Calculated properties

AlTa₃C₂ (space group P6₃/mmc, hexagonal), (10-11) top surface, current in that plane and perpendicular to [-12-10], single crystal with fully diffuse surfaces; r2SCAN + a Boltzmann size-effect model (remark: not checked against measurements; its bulk resistivity comes from a calculation that missed its lab check); ρ(295 K) of a square wire, w = h = 5 nm 217 μΩ-cm; ρ(295 K) of a square wire, w = h = 10 nm 127 μΩ-cm; ρ(295 K) of a square wire, w = h = 20 nm 81.0 μΩ-cm
O3≡Si• dangling bond near the SiO₂/Si₀.₇₅Ge₀.₂₅(001) interface, with the Si₀.₇₅Ge₀.₂₅ pseudomorphically strained to Si, 3.6 Å into the amorphous SiO2 from interface 2; HSE06 (remark: one site in one model; one charge is only metastable; this method missed its lab check); Franck–Condon (vertical) charge transition level, -1 → 0, above the Si₀.₇₅Ge₀.₂₅ valence band edge 0.29 eV; Franck-Condon relaxation energy in charge state 0 after the vertical transition from -1 1.31 eV; ΔQ = (Σ m_i ΔR_i²)^½ between charge states 0 and -1 2.1 amu^½ Å
polar Pca2₁ phase of Hf₀.₅Zr₀.₅O₂ with 3.12 cat.% Ba and compensating vacancies on 1.56% of O sites, (111) film at -1% biaxial strain, one quasi-random Zr16Hf15BaO63 cell; r2SCAN+rVV10 (remark: not checked against measurements); mean static dielectric constant at fixed strain 22.6; film k value (static, out-of-plane, fixed strain) 23.3; orientationally averaged ε_∞ 4.89; clamped static relative permittivity along a (long axis) 19.9; b-axis static k value at fixed strain 23.4; static relative permittivity ε_r along the polar c-axis at constant strain 24.4
the gas-phase reaction Hf(MeCp)2(CH3)2 + Si(NH2)4 → Hf(NHSi(NH2)3)(MeCp)(CH3)2 + MeCpH, second reactant: a molecular model of an amino group; surface modeled: silicon nitride; MeCpH: 1-methylcyclopentadiene; transition-state theory with Eckart tunneling on r2SCAN-D4//ωB97X-D3(BJ) (remark: not checked against measurements; another of the model's groups binds in the highest saddle, which may lie too low); decadic logarithm of the reaction rate constant in cm³ per molecule per second at 100 °C in the high-pressure limit -26.2; decadic logarithm of the reaction rate constant in cm³ per molecule per second at 200 °C in the high-pressure limit -24.2; decadic logarithm of the reaction rate constant in cm³ per molecule per second at 300 °C in the high-pressure limit -22.8; decadic logarithm of the reaction rate constant in cm³ per molecule per second at 400 °C in the high-pressure limit -21.8